Calculations on CrRh₂(010) in Cmcm (13.7 Å thick layer) with PBEsol+DMFT yield a theoretical E_g of 0.0 eV. With DFT-PBEsol, we obtain for IrNi₆Cu in Fmmm a density of electronic states g(E) within roughly 0.4 eV on either side of the Fermi level of 1.558 states/eV per atom, a spin polarization near E_F of -28.13 % and a maximum atom-resolved spin moment of 0.480 μ_B. Calculations on Bi substituting for Ni in NiRh2S4 in I41/amd (1 in 4) with DFT-r2SCAN yield a substitution energy of 1.8 eV. Calculations on MgIrRhAl in F-43m with r²SCAN+D3(BJ) yield a density of electronic states g(E) within roughly 0.4 eV on either side of the Fermi level of 0.279 states/eV per atom. With DFT-r2SCAN, we obtain for Ta_W (site 1 of 2) in W₃O₈ in P2/c (8.33% Ta doping) an a of 5.006 Å, a unit-cell parameter b of 5.771 Å, a unit-cell edge length c of 10.46 Å, a doped-site bond distance d_avg, averaged over the 6 nearest neighbours of 1.995 Å and a volume change per atom of 0.110 %. With vdW-DF-C09, we obtain for Nb substituting for Hg in stannite Cu2HgGeS4 in I-42m (1 in 5) (remark: doubtful: it includes the strain energy of another functional's geometry) a substitution energy of 0.2 eV. With HISS, we obtain for neutral V_Nb in Nb₂Co₃Cu in R-3m (24-atom host supercell) a density of electronic states g(E) within roughly 0.4 eV on either side of the Fermi level of 0.424 states/eV per atom, a spin polarization near E_F of 5.40 %, a total spin magnetic moment of the cell of 25.39 μ_B and a maximum atom-resolved spin moment of 2.094 μ_B. With DFT-r2SCAN, we obtain for SrLaAgSTe₂(010) in Cmcm (21.6 Å thick layer) an ionisation energy of 4.0 eV.